{"compound": "gaseous CH2=CMeCOOMe", "system": "name: methyl methacrylate", "method": "ωB97X-D3(BJ)", "Hirshfeld fragment charge q(CH₂) [e]": 0.03}
{"compound": "bare (100)-oriented copper surface", "system": "ordered monolayer of the carboxylic acid C11H5F17O2 (R-COOH → RCOO* + ½ H2, R = 1H,1H,2H,2H-perfluorodecyl), packing density 2.25 molecules/nm², 1 per supercell", "method": "rev-vdW-DF2", "remark": "this kind of calculation missed its lab check; such changes were mostly too negative", "coating-induced work function change [eV]": 0.15}
{"compound": "hydrogen-terminated silicon (111) surface (one H per topmost atom) after replacing 0.9 hydrogen atoms per square nanometer with bromine", "system": "recoil ejection of Br from the surface, momentum imparted along the outward normal to the topmost atom, Br, held to the surface by 1 Br-Si bond, 1.15 nm² surface cell at 0 K", "method": "r2SCAN molecular dynamics", "remark": "this method missed its lab check on differences between elements' cohesive energies; from the kinematics of one elastic head-on hit from behind, so not a sputtering threshold", "kinematic minimum of the He ion energy for producing the threshold recoil [eV]": 25.5, "kinematic minimum of the Ne ion energy for producing the threshold recoil [eV]": 7.19, "kinematic minimum of the Ar ion energy for producing the threshold recoil [eV]": 5.21, "kinematic minimum of the Kr ion energy for producing the threshold recoil [eV]": 4.63, "kinematic minimum of the Xe ion energy for producing the threshold recoil [eV]": 4.92, "lowest primary electron energy able to impart the threshold recoil [keV]": 147}
{"compound": "Σ93 (825)[11-2] symmetric tilt grain boundary in fcc Ir", "method": "r2SCAN", "site-to-nucleus distance of the largest interstitial site [Å]": 2.33}
{"compound": "bare anatase TiO2(001)", "system": "etch step HBr(g) → Br (on 1 Ti) + H (on 1 O) (HBr splitting its H-Br bond, starting over Ti and O), 1.28 nm² cell", "method": "r2SCAN+rVV10", "remark": "not checked against measurements; no saddle was found", "transition-state energy relative to the initial state of the path [eV]": 0.00}
{"compound": "o-Hf₀.₅Zr₀.₅O₂ layer with a TiN(111) electrode on each side", "system": "Hf atom (bonded to 5 O at 2.01 to 2.22 Å and 1 Ti at 3.46 Å; 2.8 Å into the orthorhombic Hf0.5Zr0.5O2 from the electrode's outer plane that the polarization points away from) in a stack", "method": "r2SCAN", "remark": "one small model of the interface; the stack's own moments are left out", "ground-state net Bader charge on the hafnium atom [e]": 1.91, "number of screening electrons drawn onto the core-hole atom in states within roughly 1 eV of the Fermi energy": 0.67}
{"compound": "gas-phase reaction e + Ir(CO)₂ → CO⁺ + Ir(CO) + 2e", "method": "PBE0-D3(BJ)//ωB97X-D3(BJ)", "remark": "not checked against measurements", "thermodynamic threshold energy at 0 K [eV]": 16.16}
{"compound": "bare AlN(10-10)", "system": "surface Al atom (bonded to 3 N, and to C of the adsorbate; 0.1 Å below the adsorbate-free surface's top heavy atom) beside the adsorbed product of the step SiMe3(NMe2) → SiMe3* + NMe2*, coverage 1.08 per nm²", "method": "PBEsol ΔSCF on r2SCAN+rVV10 geometries", "remark": "its lab check passed, but had no case like this; its calibration, in a metal, may not carry over; the product may have lower forms", "E_B(Al 2p3/2) (adsorbate-free surface E_vac = 0, calibrated to one experimental line) [eV]": 78.09}
{"compound": "S at the Σ13 (431) symmetric tilt boundary with a [-111] tilt axis in bcc molybdenum", "system": "interstitially segregated, 3.95 solute atoms per square nanometre", "method": "r2SCAN + Landauer transport", "remark": "this method missed its lab check on pure metals' clean boundaries; may not be converged", "solute-induced increase in specific grain boundary resistance [fΩ m²]": 0.163, "RA [fΩ m²]": 0.974, "R̄ [%]": 53.5, "ballistic Landauer conductance per unit area [×10¹⁵ S/m²]": 0.5496}
{"compound": "polar o-ZrO₂ co-doped with cation-site Ta (3.12%) and anion-site N (1.56%)", "system": "zero stress, single Zr₃₁TaO₆₃N SQS cell, homogeneous polarization switching with polar and spacer layers interchanged", "method": "r2SCAN", "remark": "not checked against measurements", "energy of the switched state referenced to the as-built state, dopants staying on the same sites [meV per formula unit]": 5.7, "switched charge density along c divided by two (P_s) [μC/cm²]": 51.8}
{"compound": "one Y atom on free-standing pristine hexagonal bilayer SiO2", "method": "RPBE on r2SCAN+rVV10 geometries", "remark": "not checked against measurements; the path didn't fully converge; a trap on the path costs more to leave", "barrier to cross the sheet from its landing position [eV]": 1.15}
{"compound": "CH₂CC on Al/Rh-terminated RhAl(110)", "method": "rev-vdW-DF2", "shortest interfacial C–Rh bond, adsorbate C to surface Rh [Å]": 1.98, "shortest interfacial C–Al bond, adsorbate C to surface Al [Å]": 2.21, "longest intra-adsorbate C-C bond length [Å]": 1.41, "C–H bond length in the adsorbate [Å]": 1.09}
{"compound": "Ga vacancy near the interface of Al2O3 on GaN(0001)", "system": "3.4 Å into the GaN from interface 1, the Ga face, (0001), of GaN against Al2O3, at a site bonded to 4 N, Fermi level at the VBM of GaN, against α-Ga", "method": "HISS", "remark": "one site in one model; a hybrid's energy for a metal is a doubtful reference; not checked against measurements", "formation energy, charge state 0 [eV]": 7.86, "formation energy, charge state -1 [eV]": 9.89, "formation energy, charge state -2 [eV]": 12.17}
{"compound": "amorphous 5:1:3 indium-gallium-zinc oxide", "system": "O atom (bonded to 2 In and 2 Zn; 3.20 Å from the defect) at an O vacancy holding two H (charge 0; as two H on metals; the missing O was bonded to 3 In and 1 Zn; nearest metals In at 2.0 Å, In at 2.5 Å, Zn at 2.5 Å, In at 2.7 Å and In at 2.8 Å)", "method": "HSE06 on r2SCAN geometries", "remark": "such values missed their lab check; a learned potential made the glass; includes a lasting rearrangement of the glass", "C_Q(¹⁷O) [MHz]": 2.57}
{"compound": "amorphous InGaZnO₄ quenched at 3 K/ps", "system": "O atom (bonded to 1 In and 2 Ga; 3.33 Å from the defect) at interstitial H (charge -1; as a hydroxyl; nearest metals Zn at 2.4 Å, Ga at 2.5 Å, In at 2.6 Å, In at 2.7 Å and Zn at 3.0 Å)", "method": "LAK on r2SCAN geometries", "remark": "such values missed their lab check; a learned potential made the glass; it may ionize in a larger cell; metals trap two of the electrons, and in HSE06 such forms are almost never as stable as charge +1; includes a lasting rearrangement of the glass", "C_Q(¹⁷O) [MHz]": 4.34}
{"compound": "Al₇BN₈", "space_group": "Cm", "system": "C atom occupying a N lattice site (C_N), ordered alloy, 2a site coordinated by 1 B and 3 Al at an average distance of 1.83 Å", "method": "r2SCAN with HSE06 band edges", "remark": "the host's gap may be too narrow; this method missed its lab check", "charge-state transition level (2+/0) referenced to the VBM [eV]": 1.25, "charge-state transition level (2+/0) under the CBM [eV]": 3.84, "charge-state transition level (0/-) referenced to the VBM [eV]": 1.80, "charge-state transition level (0/-) under the CBM [eV]": 3.28}
{"compound": "gas-phase dissociative electron attachment e⁻ + IrCp(CO)(py) → IrCp(py)⁻ (rearranged) + CO", "system": "py: pyridine", "method": "ωB97M-V//ωB97X-D3(BJ)", "remark": "not checked against measurements", "thermodynamic threshold energy at 0 K [eV]": 1.09}
{"compound": "elementary step AlHCl₂* → AlCl₂* + H* at the Al/Sc-terminated (111) surface of Al₃Sc", "method": "harmonic transition-state theory on r2SCAN+rVV10//rev-vdW-DF2", "remark": "the same calculation in rev-vdW-DF2 missed its lab check on barriers", "base-10 logarithm of the forward reaction rate constant in s⁻¹ at 200 °C": 13.0, "base-10 logarithm of the forward reaction rate constant in s⁻¹ at 300 °C": 13.1, "base-10 logarithm of the forward reaction rate constant in s⁻¹ at 400 °C": 13.1, "log10 of the site-normalized backward rate constant in s⁻¹ at unit coverages, 300 °C": 8.7, "base-10 logarithm of the reactive sticking coefficient at 300 °C": 0.0}
{"compound": "otherwise clean GaAs(001)-β2(2×4) surface", "system": "reaction Cl* + H* → HCl(g) (recombinative desorption) at a threefold atom at the trench's edge and the dimer atom that it bears (Ga-Cl and As-H), 2.55 nm² simulation cell", "method": "rev-vdW-DF2//r2SCAN+rVV10", "remark": "r2SCAN+rVV10 missed its lab check on barriers", "forward reaction barrier, E_a,fwd [eV]": 1.12, "reverse barrier from the adsorbed products [eV]": 0.20, "energetic span of the reaction path, desorption included (largest rise from any state to a later one) [eV]": 1.18}
{"compound": "reaction IrHCl(g) → IrCl(g) + H(g)", "method": "B2GP-PLYP-D3(BJ)//ωB97X-D3(BJ)", "remark": "not checked against measurements", "0 K bond dissociation energy [eV]": 2.82}
{"compound": "amorphous 1:1:4 indium-gallium-zinc oxide", "system": "O atom (bonded to 1 In and 3 Zn at 1.95 to 2.12 Å), quenched, defect-free, sample ID 3", "method": "r2SCAN", "remark": "such values missed their lab check; a learned potential made the glass", "C_Q(¹⁷O) [MHz]": 1.48, "EFG asymmetry parameter η": 0.27}
{"compound": "polar orthorhombic (Pca21) ZrO2 with Yb on 12.5% of the cation sites and compensating vacancies on 3.12% of the O sites", "system": "stress-free, one quasi-random Zr28Yb4O62 cell", "method": "LDA", "remark": "not checked against measurements; the polar phase is strongly distorted; the atoms moved further after the cell was relaxed, which leaves some stress", "tr(ε_∞)/3": 5.31}
{"compound": "bare W(110) vs. a-SiO₂ (4.1 OH/nm²)", "system": "initial uptake of tetrakis(dimethylamido)zirconium after the inhibitor bis(dimethylamino)dimethylsilane (100 Pa; a layer with a one-molecule gap in each cell wherever it stays), precursor supplied at 10 Pa", "method": "transition-state theory on r2SCAN+rVV10 (no better than guessing on published processes)", "remark": "this method missed its lab check on sticking probabilities; first steps on ideal surfaces, not a film's selectivity; one patch of a glass that a learned potential made; the slab has a lower form; this approach missed its lab check on selectivity; uptake on SiO2 may be too high; uptake on W(110) may be too high", "log10 of the ratio of the uptake rate on W(110) to that on SiO₂ at 150 °C": 0.0, "log10 of the ratio of the uptake rate on W(110) to that on SiO₂ at 250 °C": 0.0, "log10 of the ratio of the uptake rate on W(110) to that on SiO₂ at 350 °C": 0.0}
{"compound": "adsorbed N₂O on a bare α-Al₂O₃ (0001) surface", "system": "non-dissociative adsorption, θ = 0.73 nm⁻²", "method": "r2SCAN+rVV10", "surface distortion energy [eV]": 0.12, "adsorbate deformation energy [eV]": 0.03, "interaction energy between the distorted adsorbate and distorted surface [eV]": -0.85, "nonlocal dispersion contribution to the adsorption energy [eV]": -0.16, "ΔZPVE upon adsorption [eV]": 0.03, "largest harmonic wavenumber of the adsorbed species [1/cm]": 2382}
{"compound": "Cl-covered Si₀.₅Ge₀.₅(100) surface (2×1, 1 Cl on each dimer atom)", "system": "etch step (*Ge)2(*SiCl)GeCl + Cl2(g) → (*Ge)2GeCl2 + *SiCl2 (Cl2 breaking the Ge-Si dimer bond), target Ge bound before the step to Cl at 2.16 Å, Si at 2.47 Å and two Ge neighbours at 2.44 and 2.45 Å, 2.47 Å bond severed, in-plane cell area 1.22 nm²", "method": "r2SCAN+rVV10", "remark": "a state is metallic, and so sensitive to the k-mesh; one random arrangement of the alloy", "Δμ_z per cell (TS − initial surface, z pointing out of the surface) [e Å]": -0.11, "net charge on the reacting Si atom at the transition state from Hirshfeld population analysis [e]": 0.11, "net charge on the reacting Ge atom at the transition state from Hirshfeld population analysis [e]": 0.11}
{"compound": "amorphous In-Ga mixed oxide with a molar In-to-Ga ratio of 1:2", "system": "O atom (bonded to 2 In and 2 Ga; 3.15 Å from the defect) at interstitial H (charge +1; as a hydroxyl; nearest metals Ga at 2.4 Å, Ga at 2.5 Å, In at 2.6 Å, In at 2.9 Å and In at 3.1 Å)", "method": "HSE06 on r2SCAN geometries", "remark": "such values missed their lab check; a learned potential made the glass", "C_Q(¹⁷O) [MHz]": -3.06}
{"compound": "single gas-phase pair of neutral Br and Zr atoms", "system": "unrestricted formalism, lowest electronic state obtained", "method": "scalar-relativistic PBE0", "remark": "unlike r2SCAN's", "net unpaired electron count at an internuclear distance of 0.45 Å": 1, "net unpaired electron count at an internuclear distance of 2.2 Å": 3}
{"compound": "amorphous In-Ga oxide (In:Ga = 3:1)", "system": "O atom (of a hydroxyl; neighbours In at 2.17 Å (which has 5 O), In at 2.32 Å (6 O), In at 2.37 Å (6 O); H at 0.978 Å; 0.98 Å from the defect) at interstitial H (charge -1; as a hydroxyl; nearest metals In at 2.6 Å, In at 2.7 Å, In at 2.8 Å, In at 2.9 Å and In at 3.1 Å)", "method": "HSE06 on r2SCAN geometries", "remark": "such values missed their lab check; a learned potential made the glass; it may ionize in a larger cell; metals trap two of the electrons, and in HSE06 such forms are almost never as stable as charge +1", "C_Q(¹⁷O) [MHz]": -4.85, "EFG asymmetry parameter η": 0.32}
{"compound": "CH₃CCH* → CH₃CC* + H* on Ni(111)", "method": "harmonic transition-state theory on rev-vdW-DF2", "remark": "this method missed its lab check on barriers", "base-10 logarithm of the forward reaction rate constant in s⁻¹ at 200 °C": 3.6, "base-10 logarithm of the forward reaction rate constant in s⁻¹ at 300 °C": 5.4, "base-10 logarithm of the forward reaction rate constant in s⁻¹ at 400 °C": 6.7, "log10 of the site-normalized backward rate constant in s⁻¹ at unit coverages, 300 °C": 6.8, "base-10 logarithm of the reactive sticking coefficient at 300 °C": 0.0}
{"compound": "Si–O bond-breaking reaction of the SiO₂ model cluster Si(OSiH₃)₂(OH)-OSiH₃ with HF and H₃PO₄ in water", "system": "reactants plus 3 explicit H2O, preformed etchant complex conc. 1 M, associative mechanism", "method": "PBE0-D3(BJ)/SMD//B3LYP-D4", "remark": "this method missed its lab check", "free energy of activation ΔG_act (25 °C, max. rise from reactants or any prior minimum) [kJ mol⁻¹]": 66.0, "per-bond log10 TST rate (rate in s⁻¹) for 1 M preassociated etchant at T = 25 °C": 1.2}
{"compound": "intergranular diffusion of N along the Σ5 (310)[001] symmetrical tilt boundary in fcc Rh", "method": "r2SCAN", "remark": "this method missed its lab check", "ΔE(N_i) relative to the most stable N state there [eV]": 0.00}
{"compound": "tungsten disilicide", "system": "[1-10] step on the (110) surface, C11b structure, unreconstructed, one layer high, from the vicinal (2 2 -1) surface with terraces 15.6 Å wide, third lowest-energy edge termination in PBEsol at midway chemical potentials, whose least coordinated atom is W with 5 neighbours, with 1 fewer Si atom per period than the crystal and its terraces would have, for the Si atom with 7 neighbours within 3.13 Å", "method": "PBEsol", "atomic shift from the bulk-truncated position perpendicular to the vicinal plane (positive toward the vacuum) [Å]": 0.01, "mean signed deviation of bond lengths from their bulk values [%]": 0.0}